- amorphous Ta2O5 with 4.7 OH per nm², surface Ta atom (bonded to 5 O, and to N of the adsorbate; 3.7 Å below the adsorbate-free surface's top heavy atom) beside intact adsorbed pyridine, coverage 0.79 per nm²: r2SCAN on r2SCAN+rVV10 geometries (remark: one small patch, and a learned potential made the glass; the surface is metastable, as it has a lower form) ground-state Bader charge of Ta 2.93 e, Bader charge of Ta with the core hole (hole charge included) 2.80 e
- one tantalum atom on free-standing monolayer 1H-MoTe2 with oxygen in place of one tellurium of the upper face, adsorbed from above: r2SCAN+rVV10 q_Bader(Ta) 1.34 e, Ta magnetic moment (Hirshfeld) 0.13 Bohr magnetons, spin moment of the whole cell (N↑ − N↓) 1 Bohr magnetons, closest Ta–O distance 2.18 angstrom, closest Ta–Mo distance 2.61 angstrom, closest Ta–Te distance 2.71 angstrom
- hydroxyl-covered hexagonal La2O3(0001) bearing 10.0 OH groups per square nanometer, Ta atom (in C8H24N4Ta; bonded to 4 N, and to 2 O of the surface) of the adsorbed product of the step O-H* + Ta(NMe2)5 → O-Ta(NMe2)4* + HNMe2, at a coverage of 0.83/nm²: r2SCAN on r2SCAN+rVV10 geometries (remark: one of several forms of this termination; the surface is metastable, as it has a lower form; the product may have lower forms) ground-state Bader charge of Ta 2.70 e
- Ta(110) (clean surface), surface Ta atom (bonded to 2 H and 10 Ta; level with the adsorbate-free surface's top heavy atom; one of 2 alike) beside reacted SiH3(NiPr2) (split into C6H14NSi (on Ta) and 3 × H (on Ta)), at a coverage of 0.81/nm²: r2SCAN on r2SCAN+rVV10 geometries (remark: other products may be lower) ground-state Bader charge of Ta 0.32 e, Bader charge of Ta with the core hole (hole charge included) -0.40 e, spread of the Ta 4f7/2 initial-state shifts across like atoms (highest minus lowest) 0.10 eV